Mo(111) slab with a NH2 adsorbate layer, surface cell area 1.2 nm² | r²SCAN+rVV10//rev-vdW-DF2 | adlayer formation energy per adsorbate at 0.8/nm², with gaseous NH3 and H2 as reference states: -1.33 eV | adlayer formation energy per adsorbate at 3.3/nm², with gaseous NH3 and H2 as reference states: -1.33 eV | adlayer formation energy per adsorbate at 5.8/nm², with gaseous NH3 and H2 as reference states: -1.30 eV | adlayer formation energy per adsorbate at 7.5/nm², with gaseous NH3 and H2 as reference states: -1.24 eV | adlayer formation energy per adsorbate at 9.2/nm², with gaseous NH3 and H2 as reference states: -1.12 eV | adlayer formation energy per adsorbate at 11.6/nm², with gaseous NH3 and H2 as reference states: -0.91 eV